Ga4P2AsSb [R3m] by r²SCAN => ΔE_f -0.37 eV atom⁻¹